Computed values

| Formula | Case | Functional | Remark | ¹⁷O quadrupolar coupling constant C_Q [MHz] |
|---|---|---|---|---|
| InGaZnO4 with an amorphous structure | O atom (bonded to 1 Ga and 3 Zn at 1.87 to 2.03 Å), quenched sample no. 8, free of defects | r2SCAN with semicore states | such values missed their lab check; a learned potential made the glass | -2.65 |